Simulation summary

DFT-r2SCAN gives tetragonal InAlSe$_2$ (space group P4/mmm, No. 123) a N(E) within ~0.2 eV of E$_F$ of 0.423 states/eV per atom and a ⟨v$_F$⟩ of 8.551 10⁵ m/s. r2SCAN+rVV10+SOC predicts that monoclinic MgMnCl$_4$ (space group P2/m, No. 10) has a theoretical band gap E$_g$ of 3.04 eV. MACE-MPA-0 (machine-learned potential) gives triclinic InGa$_4$AsPSb$_3$ (space group P1, No. 1) a modulus of rigidity (Hill average) of 25.71 GPa, a VRH Young's modulus of 65.98 GPa, a polycrystalline Poisson's ratio ν (Hill average) of 0.283, a Vickers hardness (empirical model) of 3.882 GPa, a v$_L$ (polycrystal) of 4.043 km s⁻¹ and a transverse acoustic velocity v$_T$ in polycrystalline form of 2.223 km s⁻¹. PET-MAD-S 1.6 (machine-learned potential) predicts that CdGa4P4Se (space group R3m) has a volume of 21.6 Å3/atom. rev-vdW-DF2 predicts that monoclinic ZrV$_2$SeS$_5$ (space group Cm, No. 8) has a volume of 19.2 Å3/atom. When unstrained Cr2N (P-31m) is measured, the band gap is 0 eV (metallic, no gap). rMS-RPBEl predicts that beta-Cr$_2$N (uniaxial strain ε = -0.8% along [0001]) has a theoretical band gap E$_g$ of 0.00 eV. DFT-PBEsol predicts that Y3ScIn4 (space group Im-3m) has a N(E) within ~0.2 eV of E$_F$ of 0.502 states/eV per atom. DFT-HSE06 gives HfO2 (space group Pca21) (-2.25% uniaxial strain along [001], other dimensions held) an average electron effective mass of 1.59 m0. DFT-r2SCAN gives cubic Ti$_6$IrPt (space group Pm-3, No. 200) a density of 8.886 g/cm3, a ⟨d$_{NN}$⟩ of 2.577 angstrom, a length of lattice vector a of 5.014 angstrom and an average distance from the Pt site to its 12 nearest neighbors of 2.804 angstrom. DFT-r2SCAN gives monoclinic Nb$_3$MoAs$_6$ (space group Cm, No. 8) (external pressure of 9 GPa) a d$_{max}$ from Nb to its first coordination shell of 2.679 angstrom and a ΔV/V$_0$ of -7.580 %. Measurements on CoAl (Pm-3m) find a Young's modulus of 294 GPa (B2). vdW-DF-cx gives CsCl-type CoAl a N(E) within ~0.2 eV of E$_F$ of 0.471 states/eV per atom, a ⟨v$_F$⟩ of 2.797 10⁵ m/s, a modulus of rigidity (Hill average) of 116.3 GPa, a VRH Young's modulus of 289.8 GPa, an elastic modulus C$_{11}$ of 296.4 GPa and an elastic modulus C$_{12}$ of 136.8 GPa. MACE-MPA-0 (machine-learned potential) predicts that tetragonal Lu$_2$CuO$_4$ (space group I4/mmm, No. 139) has a modulus of rigidity (Hill average) of 54.80 GPa, a VRH Young's modulus of 147.6 GPa, an elastic modulus C$_{11}$ of 305.4 GPa, an elastic modulus C$_{12}$ of 166.2 GPa, an elastic modulus C$_{13}$ of 58.26 GPa and an elastic modulus C$_{33}$ of 284.8 GPa. When unstrained BeS (F-43m) is measured, the band gap is 5.5 eV. DD-RSH-CAM predicts that zinc-blende BeS ((111) biaxial strain, ε = +0.75%) has a theoretical band gap E$_g$ of 4.56 eV. DFT-HSE06 predicts that tetragonal UCr$_4$C$_4$ (space group I4/m, No. 87) has a volume of 10.1 Å3/atom. GAM gives rhombohedral InAl$_3$N$_2$As$_2$ (space group R3m, No. 160) a volume of 18.3 Å3/atom. DFT-HSE06 gives rhombohedral Mg$_7$S$_2$Se$_2$Te$_3$ (space group R3m, No. 160) ((11-20) biaxial strain, ε = -2.25%) a length of lattice vector a of 4.241 angstrom, a c-axis length of 72.42 angstrom, a density of 3.349 g/cm3, a ⟨d$_{NN}$⟩ of 2.550 angstrom, a shortest Se–neighbor distance in the first coordination shell of 2.544 angstrom and a d$_{max}$ from Se to its first coordination shell of 2.596 angstrom.